According to r²SCAN, the CaBe2Ge2-type Pd<sub>2</sub>Sb<sub>2</sub>Sr(101) surface has a WF of 3.27 eV.
At the r2SCAN+rVV10 level, Br<sub>4</sub>CuGa (space group P-42c) shows an E<sub>form</sub> of -0.75 eV/atom.
At the r2SCAN+rVV10 level, Cd<sub>3</sub>(AsO<sub>4</sub>)<sub>2</sub> (cadmium arsenate) (space group P2<sub>1</sub>/c) shows a theoretical density of 5.67 g/cm^3, an E<sub>hull</sub> (compound itself excluded from the hull) of 13 meV per atom and a cohesive energy E<sub>c</sub> of 3.98 eV/atom.
According to Boltzmann equation in r2SCAN+rVV10, with Zn's mass set to 9, Zn2Sn2SbAs3 (space group C2) (temperature: 300, mass of: Zn, mass: 9.0) has a relative coherence contribution to the lattice thermal conductivity at 300 K (BTE, r2SCAN, one element's mass changed) of 0.31 %, a Γ<sub>4ph</sub>/Γ<sub>total</sub> of heat-carrying phonons at 300 K (r2SCAN, BTE, mass of one element changed) of 9.4 %, a Λ<sub>50</sub> at 300 K (phonon BTE, r2SCAN, mass of one element changed) of 259.8 nm, a lattice thermal conductivity along the a axis at 300 K from the Boltzmann transport equation in r2SCAN with the atomic mass of one element changed of 15.23 W/m-K, a b-direction κ<sub>ph</sub> at 300 K from the Peierls–Boltzmann equation at the r²SCAN level, with one element assigned a different atomic mass of 14.27 W/m-K and a lattice thermal conductivity along the c axis at 300 K (BTE, r2SCAN, one element's mass modified) of 16.04 W/m-K.
At the r2SCAN+DMFT at 600 K with no U on the anions level, Ca<sub>2</sub>NiO<sub>4</sub> (space group I4/mmm) shows a DMFT optical spectral weight below 0.5 eV relative to band theory of 113 %, a DMFT luminous transmittance of a 10 nm thick film of 70.9 %, a solar absorptivity of the planar metal surface from dynamical mean-field theory of 59 %, an α<sub>DMFT</sub>(λ = 633 nm) of 26.3 per μm, a reflectance at a wavelength of 633 nm from dynamical mean-field theory of 37 % and a paramagnetic gap from the DMFT optics calculation of 0.0 eV.
According to r2SCAN+rVV10, Al<sub>5</sub>Se<sub>8</sub> (space group F-43m) has a theoretical density of 4.53 g/cm^3, an E<sub>hull</sub> (compound itself excluded from the hull) of 68 meV per atom, a cohesive energy E<sub>c</sub> of 3.99 eV/atom and a density of states at the Fermi energy of 0.59 per eV per atom.
At the r2SCAN, quasi-harmonic to first order level, LiBa2OsO6 (space group Fm-3m) shows a direction-averaged linear expansion coefficient α<sub>L</sub>(300 K) computed with the r2SCAN functional of 20.0 ppm/°C, an average Grüneisen parameter at 300 K (r2SCAN) of 2.12 and a r2SCAN thermal pressure coefficient at 300 K of 5.42 MPa/K.
According to r²SCAN, Be<sub>2</sub>TlZr<sub>2</sub> (space group P4/mbm) has a mean atomic volume of 16.8 Å^3/atom.
At the r2SCAN with the coupling to phonons level, D022 Ga<sub>3</sub>Hf shows a r2SCAN Sommerfeld coefficient of 2.89 mJ/(mol K²).
At the Boltzmann equation in the hybrid HSE06 level, B<sub>2</sub>Cu<sub>2</sub>O<sub>6</sub>Zn (space group P2<sub>1</sub>/c) shows a proportion of lattice thermal conductivity due to interband phonon tunnelling at 300 K (Boltzmann transport, HSE06) of 27.44 % and an average frequency-normalised phonon broadening at 300 K at the HSE06 level of 3.3 %.
According to r²SCAN, IrN2 (space group P21/c) has a mean atomic volume of 9.2 Å^3/atom.
According to r2SCAN's bands fitted to HSE06's (with spin-orbit coupling), HgLi<sub>2</sub>SnTe<sub>4</sub> (space group I-42m) has an E<sub>g</sub> of the adopted band structure in HSE06 with spin-orbit interaction of 0.98 eV.
According to r²SCAN, C<sub>2</sub>Nb<sub>2</sub>Ti (space group R-3m) has a G-modulus of 141 GPa and a Young's modulus E of 352 GPa.
According to r2SCAN+rVV10, ReAlGe (space group I4mm) has an E<sub>form</sub> of -0.27 eV/atom.
At the r²SCAN level, the Cd<sub>4</sub>OS<sub>3</sub>(110) surface (space group P-43m) shows a surface energy of 0.47 J m-2.
At the MPB, on r2SCAN with the gap of HSE06 level, AgInTe<sub>4</sub>Zn<sub>2</sub> (space group I-42m) shows a shortest anomalous-dispersion wavelength λ<sub>min</sub> of a waveguide of 1035 nm.